Computed values

formula & symmetry & system & method & V/N [Å³ per atom] \\
\hline
Si3GeSn2 & Imm2 & +1.5% uniaxial strain along [010] & GFN1-xTB (tight binding) & 25.7 \\
Pb$_{3}$HfTi$_{2}$O$_{9}$ & P$\bar{3}$m1 & -1% biaxial strain parallel to (10$\bar{1}$0) & MACE-MPA-0 (machine-learned potential) & 13.1 \\
iron diiodide (FeI$_{2}$) & P$\bar{3}$m1 & -3% biaxial strain parallel to (0001) & rev-vdW-DF2 & 28.7 \\
In4AlP5 & R3m & - & GFN1-xTB (tight binding) & 25.4 \\
Fe$_{7}$Co & Im$\bar{3}$m & - & PBEsol & 10.9 \\
K$_{3}$TeF & Pm$\bar{3}$m & -2.4% biaxial strain parallel to (001) & PBEsol & 27.5 \\
Si$_{2}$GeO$_{6}$ & C222 & -1.6% biaxial strain parallel to (001) & PBEsol & 14.5 \\
SnGeSi$_{2}$O$_{8}$ & Pm & +1% biaxial strain parallel to (001) & MACE-MPA-0 (machine-learned potential) & 9.6 \\